DFT results

- stibnite Sb2S3 (Pnma), sheet, 3 layers: PBE+D3(BJ) CBM depth below vacuum 4.15 eV
- rhombohedral LuORbS(112̄0) (R3m, no. 160), 5.5 Å slab: HSE06@PBE CBM depth below vacuum 2.02 eV
- orthorhombic GeSi₃(100) (Pmn2₁, no. 31), 5.9 Å film with H-terminated surfaces: r2SCAN CBM depth below vacuum 2.86 eV
- monoclinic BaTe₄Th(110) (C2/m, no. 12), 5.7 Å slab: r2SCAN+D4 CBM depth below vacuum 3.98 eV
- Mg2Cd2HgTeSe4 (C2), (100) surface, 4.8 Å film: PBEsol CBM depth below vacuum 4.38 eV
- monoclinic O₂PbZn(010) (P2₁/m, no. 11), 5.5 Å slab: HSE06+D3(BJ) CBM depth below vacuum 2.17 eV
- tetragonal CrNbO₄(110) (I4₁md, no. 109), 4.7 Å slab: PBE CBM depth below vacuum 5.03 eV
- wurtzite SZn(101̄0) (P6₃mc, no. 186), 13.1 Å slab: PBEsol CBM depth below vacuum 3.73 eV; vs observed: SZn (cubic, F-43m): electron affinity = 3.9 eV (298 K)